Simulation summary

When YSc₂N₃ (P4/nmm) is calculated with PET-OMAD-S (machine-learned potential), the volume per atom is 12.3 Å3/atom.
When a (101) film of BaCo2Si2 (about 11 Å thick (on the ordered crystal's own axes), with As for the outermost Si) is calculated with DFT (PBEsol), the electronic DOS in a window of about ±0.2 eV centered on the Fermi energy is 0.644 states/eV per atom, the spin polarization near EF is -32.16 % and the maximum local spin moment is 0.544 μ_B.
When a neutral Te interstitial in CdHg₂SeTe₂ (Imm2) (30-atom simulation cell, with respect to the elemental phases) is calculated with DFT (PBEsol), the ΔEf is 1.15 eV.
We ran mBEEF on a neutral Sb vacancy (next to 1 Ga and 3 In) in In4GaAs3Sb2 (Cm) (30-atom cell, from the pure elements) (remark: doubtful: it includes the strain energy of another functional's geometry) and found that its ΔEf is 1.99 eV.